Simulation summary

* RhMg₃ (Pmmn, #59): r2SCAN mean Bader basin volume (Mg) 6.8 Å³, mean Bader basin volume (Rh) 48.9 Å³
* CuPdHfMg (F-43m, #216): r2SCAN unscreened plasma energy of free electrons 5.44 eV, lowest plasmon 13.14 eV, plasmonic quality −ε1/ε2 at 633 nm 0.57, sunlight absorbed by an opaque piece 37 %, daylight through a 10 nm film 48 %, mean interband ε2 from 800 to 2500 nm 30
* La8C8Cl5 (P21/c): r2SCAN mean Bader basin volume (La) 22.5 Å³, mean Bader basin volume (C) 15.5 Å³, mean Bader basin volume (Cl) 29.1 Å³
* Ni₂LaBaSb₂ (P-3m1, #164): r2SCAN+rVV10 absorption of a small sphere in water (400 to 700 nm) 20 μm²/μm³, absorption of a small sphere in water (700 to 1350 nm) 8.5 μm²/μm³
* BaNaP₃O₉ (P2₁2₁2₁, #19): r2SCAN theoretical least direct gap 6.32 eV
* Ga₃AgCa₂ (Fmmm, #69): r2SCAN width of hyperbolic range 0.00 eV, mean interband ε2 from 800 to 2500 nm 25
* BaAu4Sn (Cmcm): r2SCAN volume 25.4 Å³/atom
* Mo₆BaS₈ (R-3, #148): r2SCAN permittivity at 633 nm (ε1) 17, permittivity at 633 nm (ε2) 4.7
* CaNi3B2 (P6/mmm): r2SCAN electrons per atom (filled shells, Ni 3d) 8.8, band centre from the Fermi level (filled shells, Ni 3d) -2.71 eV, electrons per atom (filled shells, B 2p) 2.8, band centre from the Fermi level (filled shells, B 2p) -4.10 eV
* Cr₂TbKO₈ (P2₁2₁2₁, #19): r2SCAN electron mass (along b) 12 m_e, electron mass (along a) 27 m_e
* Ru₄Mg₁₇La₂ (I-42m, #121): r2SCAN mean Bader basin volume (La) 24.2 Å³, mean Bader basin volume (Mg) 11.2 Å³, mean Bader basin volume (Ru) 63.2 Å³
* BiSn (C2/m, #12): r2SCAN+rVV10 interband ε2 (3 eV) 5.2, interband ε2 (5 eV) 4.0
* Pd₉Mg₂La (P4/mmm, #123): r2SCAN plasma frequency 3.95 eV, rms Fermi velocity 3.44 ×10⁵ m/s, resistivity times mean free path 13.8 ×10⁻¹⁶ Ω m², lowest plasma frequency 3.70 eV, highest plasma frequency 4.07 eV, resistivity times mean free path along best axis 13.1 ×10⁻¹⁶ Ω m²
* C12H8Cl6O2 (P-1): r2SCAN+rVV10 electron effective mass 12.00 m_e
* VPb₃Br₂Cl₆ (C2/m, #12): r2SCAN+U+rVV10 electron mass (at 16° from [10−1]) 0.78 m_e, electron mass (along b) 1.1 m_e, electron mass (at 27° from [101]) 1.9 m_e
* LaCo2 (R3m): r2SCAN volume 16.8 Å³/atom